Calculated properties

v2-sregTM predicts that CsPb2F5 (I4/mmm) has a directional harmonic mean hole mass ⟨1/mh*⟩⁻¹ of 0.887 mₑ.

r²SCAN predicts that MgGe2S2Se (No. 71) has a directional harmonic mean hole mass ⟨1/mh*⟩⁻¹ of 0.143 mₑ.

TM predicts that Ca3MgPNI2 (No. 6) (remark: doubtful) has a directional harmonic mean hole mass ⟨1/mh*⟩⁻¹ of 0.691 mₑ.

PBEsol predicts that BaZn2MgSi2O8 (P-3) (remark: doubtful) has a directional harmonic mean hole mass ⟨1/mh*⟩⁻¹ of 3.867 mₑ.